Simulation summary

Task: estimate the HLE17 result for Cd2GeSe4 (I-4, tetragonal).
Answer: conduction-band effective mass 0.21 m0

Q: What does HSE06 give for FeIr4 (R-3m, rhombohedral)?
A: The volume is 13.8 A^3/atom.

Q: What does HSE06 give for MgAg5 (P-62m, hexagonal)?
A: The computed energy gap is 0.00 eV.

Task: estimate the HSE06 result for InB4P4Sb (I-4, tetragonal).
Answer: computed minimum direct band gap 2.171 eV

Q: What does PET-MAD-S 1.6 (machine-learned potential) give for In2PSb (P3m1) (remark: without LO-TO splitting)?
A: The highest phonon wavenumber at q = 0 (without LO–TO splitting) is 320 cm⁻¹.

Task: estimate the WC result for Lu2AgC (R-3m).
Answer: computed energy gap 0.00 eV

Task: estimate the HSE06 result for In4NPAs2 (R3m, rhombohedral).
Answer: C33 138.9 GPa, C44 27.73 GPa, Voigt-Reuss-Hill Poisson ratio ν_VRH 0.319, Vickers hardness predicted by an empirical model 4.341 GPa, polycrystalline longitudinal elastic wave velocity v_l 4.398 km s⁻¹ and polycrystalline transverse sound velocity 2.268 km s⁻¹

Task: estimate the PET-MAD-S 1.6 (machine-learned potential) result for VW2N3 (Cm, monoclinic).
Answer: lowest zone-center optical phonon frequency (negative if imaginary) 141.0 cm⁻¹